pristine Cu(110), band of the symmetric Si-C stretch of CH3 bonded to Si (one mode per cell) at the reacting site after the step SiMe3(NMe2) → SiMe3* + NMe2*, 1.1 nm² cell / r2SCAN+rVV10 (remark: not checked against measurements; the product may have lower forms) / absolute IR intensity A per cell (E-field perpendicular to the surface) 7.1 km/mol
gaseous PhCF3, name: trifluoromethylbenzene / G0W0@ωB97X-D3(BJ)//ωB97X-D3(BJ) (remark: not checked against measurements) / electron binding energy of occupied level 17, numbered downward from the highest with degenerate levels taken together 20.5 eV / electron binding energy of occupied level 18, numbered downward from the highest with degenerate levels taken together 20.8 eV / electron binding energy of occupied level 19, numbered downward from the highest with degenerate levels taken together 23.0 eV / electron binding energy of occupied level 20, numbered downward from the highest with degenerate levels taken together 24.1 eV / electron binding energy of occupied level 21, numbered downward from the highest with degenerate levels taken together 25.8 eV / electron binding energy of occupied level 22, numbered downward from the highest with degenerate levels taken together 27.2 eV
Ga2O3 [#12], β-gallia-type structure, axes b < c < a, β = 104°, in uniaxial strain normal to (010), lateral lattice held / DFT (PBEsol) (remark: not checked against measurements; in r2SCAN an instability sets in before the peak) / σ_ideal (uniaxial strain, first true-stress peak) 32.2 GPa / engineering tensile strain at peak stress 21 %
PtAl2 [#225], point defect B_{i}, most stable site, B takes a site of Pt and pushes that atom out, B next to 8 Al, host Pt displaced off the lattice sites / r2SCAN meta-GGA / Bader charge on B -3.01 e / boron atomic volume V from Bader partitioning 24.3 Å³
amorphous InGaO_x (In/Ga = 1/5), Ga atom (bonded to 4 O; 3.88 Å from the defect) at an O vacancy (charge +2; the missing O was bonded to 3 Ga; nearest metals Ga at 2.1 Å, Ga at 2.3 Å, Ga at 2.7 Å, Ga at 2.7 Å and Ga at 3.8 Å) / r2SCAN meta-GGA (remark: such values missed their lab check; a learned potential made the glass) / nuclear quadrupole coupling constant C_Q of ⁷¹Ga 17.8 MHz / ηQ 0.61
bare Pd(111) surface, O atom (bonded to 3 Pd of the surface) of reacted O3 (split into O2 (on Pd) and O (on Pd)), coverage 0.95 per nm² / r2SCAN+rVV10 (remark: other products may be lower) / smallest r(O–Pd) to a substrate atom 1.97 Å / largest O(adsorbate)–Pd(surface) bond distance 1.98 Å / height relative to the topmost heavy atom of the surface before adsorption 1.1 Å
N2H4(ad) → 2 NH2(ad) on Ru(0001) (CH2CHCH2 precoverage: 2.9 nm⁻²), 1.02 nm² cell / r2SCAN+rVV10//rev-vdW-DF2 (remark: not checked against measurements) / energy of reaction with all species adsorbed separately -2.15 eV
5-cation-layer free-standing R3 HfO2(111) slab, indexed on a 5.1 × 5.1 × 5.1 Å cell, with 1 HF taken up on each face per 44 Å² cell, faces named by its polarization as cut / LDA on r2SCAN+rVV10 geometries (remark: not checked against measurements; the film left that phase as it relaxed, and what it became depends on the search; rough, as the bare film leaves this phase) / adsorption energy per HF relative to the bare film (negative if favorable) -2.503 eV
RhAl [#221], vacancy-mediated Ni diffusion, on Rh's site, paired with a vacancy of Rh / optB86b-vdW on r2SCAN geometries (remark: not checked against measurements; an upper bound; activation energies built on it missed their lab check) / barrier to long-range 3D migration 3.33 eV / peak energy of the highest impurity–vacancy exchange step, measured from the most strongly bound impurity–vacancy pair 2.73 eV
intermediate in the aqueous cleavage of the Si-N bond of Si(CH2SiH3)(OH)2-NHSiH3 (a cluster model of SiCN) by two HF, 3 further explicit waters, etchant at 1 mol/L, its parts already together, associative path; at this point: adduct / ωB97M-V/SMD//B3LYP-D4 / Si–N(leaving group) Wiberg bond index 0.35 / charge of the central Si in Knizia's intrinsic atomic orbital scheme 1.79 e / leaving-nitrogen IAO charge -0.94 e / Si–F Wiberg index for the newly created bond 0.51
reaction Ti(N(CH3)2)Cl* → TiCl* + N(CH3)2* on N/Ti-terminated TiN(100) / harmonic transition-state theory on optB88-vdW//rev-vdW-DF2 (remark: the same calculation in rev-vdW-DF2 missed its lab check on barriers; an earlier saddle may be higher) / decadic logarithm of the forward rate coefficient in s⁻¹ at 200 °C -5.4 / decadic logarithm of the forward rate coefficient in s⁻¹ at 300 °C -2.1 / decadic logarithm of the forward rate coefficient in s⁻¹ at 400 °C 0.2 / log10 of the reverse rate coefficient in s⁻¹ per surface site at 300 °C, for unit coverages of the reacting species 11.5
MnCl2(10-14), reaction Mn* + 2 Cl* + 2 HI(g) → Mn vacancy + MnI2(g) + 2 HCl(g) at a top Mn atom (originally bonded to 5 Cl), 1.58 nm² cell / HSE06-D3(BJ)//r2SCAN+rVV10 (remark: r2SCAN+rVV10 missed its lab check on which materials etch) / ΔE_overall per atom removed 2.69 eV
amorphous InGaO_x (In/Ga = 1/1), H atom (neighbours In at 1.76 Å (which has 3 O), In at 1.99 Å (5 O); nearest O at 2.53 and 2.69 Å) at an O vacancy holding one H (charge +1; as H on metal; the missing O was bonded to 3 In and 1 Ga; nearest metals In at 2.5 Å, In at 2.5 Å, In at 2.7 Å, Ga at 2.7 Å and In at 3.0 Å) / LAK on r2SCAN geometries (remark: such values missed their lab check, which had only other elements; a learned potential made the glass; includes a lasting rearrangement of the glass) / ²H QCC (C_Q) 0.067 MHz / ηQ 0.31
substitutional Bi on the Ta site in amorphous Ta4N5, mean over sites / RPBE on r2SCAN geometries (remark: not checked against measurements; a learned potential made the glass) / E_sub with μ_Bi and μ_Ta set to the bulk elements 4.04 eV
TiSi [Pnma], Zn migration by the vacancy mechanism, on Si's site, paired with a vacancy of Si, axes b < c < a / r2SCAN meta-GGA / Bader charge on Zn in the most stable configuration -0.94 e / μ(Zn) in the lowest-energy state 0 μB / defect-induced volume change upon relaxation, lowest-energy state -0.7 Å³ / d_min(Zn-Si) in the lowest-energy configuration 2.38 Å / d_min(Zn-Ti) in the lowest-energy configuration 2.61 Å
(OH)_S defect in isolated 1L 1T-HfS2 / r2SCAN+rVV10 + spin-orbit coupling (remark: such values missed their lab check) / E(+/-) - E_VBM 1.52 eV / E_CBM - E(+/-) 0.05 eV / absolute (+1/-1) transition level (vacuum level = 0) -5.13 eV